DFT results

compound & symmetry & case & theory & net magnetic moment [μB/atom] \\
\hline
tetragonal Co$_3$CuPt$_4$ & P4/mmm, tetragonal & - & r2SCAN meta-GGA & 0.95 \\
tetragonal As$_2$LaU & P4/mmm, tetragonal & (110) surface plane, 11.8 Å thick & PBEsol+D3(BJ) & 0.63 \\
orthorhombic CV$_3$ & Pmmn, orthorhombic & (100) surface plane, 6.2 Å thick & r²SCAN+D3(BJ) & 0.22 \\
LiFeCl4 & I-4 & - & DFT-LDA & 0.83 \\